Calculated properties

According to PBEsol, MnIn [No. 191] (uniaxially strained by +2% along [11-20], zero transverse strain) has a calculated band gap of 0.00 eV.
According to r2SCAN+D3(BJ), Sr2ZnO3 [No. 71] (remark: without LO-TO splitting) has a top optical phonon of 463 cm-1.
Experimentally, unstrained Ga2O3 (β, C2/m) has a smallest direct gap of 4.9 eV (ARPES). At the r2SCAN level, Ga2O3 [No. 60] ((010) biaxial strain, ε = +1%) shows a calculated smallest direct gap of 3.333 eV.
At the r2SCAN+D3(BJ) level, Rb2VCl3F [No. 71] (remark: not the ground state; doubtful) shows a mean electron mass of 0.99 m_e.
At the DD-PBE0 level, InAl2BN4 [P-42m] (+3.6% uniaxial strain along [001], other dimensions held) shows a calculated band gap of 3.29 eV.
At the r2SCAN level, Nb2As [No. 139] (remark: without LO-TO splitting) shows a top optical phonon of 297 cm-1.
At the AM05 level, Sc2ZrIn [P4/mmm] (remark: without LO-TO splitting) shows a top optical phonon of 214 cm-1.
According to PET-MAD-S 1.6 (machine-learned potential), Sc4Zn3Ga [R-3m] has a volume of 18.6 Å³/atom.
According to PBEsol, Zr4SiSn [I422] has a resistivity times mean free path, ρλ (in the basal plane) of 26.99 10⁻¹⁶ Ω m², a resistivity times mean free path, ρλ (along c) of 14.49 10⁻¹⁶ Ω m², a Poisson's ratio (Hill average) of 0.229, a longitudinal speed of sound in a polycrystal of 5.794 km/s, a transverse speed of sound in a polycrystal of 3.436 km/s and an elastic Debye temperature of 413.6 K.
According to HSE06, ZnLaPt2Al2 [P-3m1] (remark: without LO-TO splitting) has a top optical phonon of 315 cm-1.
According to HSE12, Cd3Pt4Zn [No. 139] has a density of states within about 0.2 eV of the Fermi level of 0.171 states/eV per atom.
According to PBEsol, GaSbO4 [No. 14] has a transverse speed of sound in a polycrystal of 3.864 km/s and an elastic Debye temperature of 577.6 K.
According to LDA, InBiTe2 [No. 160] has a hole mass (harmonic mean over directions) of 0.194 m_e.
At the HSE06 level, TiTaNi2Al4 [No. 25] (uniaxially strained by -3% along [001], zero transverse strain) shows a density of states within about 0.2 eV of the Fermi level of 0.344 states/eV per atom, an energy relative to the unstrained cell of 10.71 meV/atom and a uniaxial stress, positive in tension of -8.459 GPa.
According to PBEsol, TiSiO4 [No. 88] has a lowest optical phonon at the zone centre (negative if imaginary) of 223.0 cm⁻¹, a mean electronic relative permittivity of 6.163, a long-wavelength refractive index (mean over directions) of 2.483 and a birefringence (extraordinary less ordinary index) of -0.040.
According to LDA, Sc3In3GaN7 [No. 160] (remark: doubtful: it includes the strain energy of another functional's geometry) has an energy of formation of -1.05 eV/atom.